According to r2SCAN+rVV10, WSe$_2$ (2H polytype, P63/mmc) containing 6.7×10²⁰ Ge atoms per cm³ on 2.08% of its Se lattice sites (periodically doped layered bulk, dopants neutral, r2SCAN+rVV10 cell kept as before doping) (remark: not checked against measurements) has an average relative lattice constant change expected on relaxing the supercell of -0.012 %, a strain along the c axis if the cell were allowed to relax of -0.632 %, a stress-free strain perpendicular to c of 0.297 %, a linear lattice dilation per unit dopant density of -0.18 Å³ and a calculated band gap change due to dopant-induced lattice strain alone of -0.033 eV.
According to r2SCAN meta-GGA, Cl_Se-doped wurtzite CdSe (P63mc, 1.39% of Se sites, 2.4×10²⁰ cm⁻³) (neutral dopants in a periodic supercell, undoped r2SCAN+rVV10 lattice parameters) (remark: not checked against measurements) has an average relative lattice constant change expected on relaxing the supercell of 0.092 %, a strain along the c axis if the cell were allowed to relax of 0.130 %, a stress-free strain perpendicular to c of 0.074 %, a linear lattice dilation per unit dopant density of 3.78 Å³ and a calculated band gap change due to dopant-induced lattice strain alone of -0.008 eV.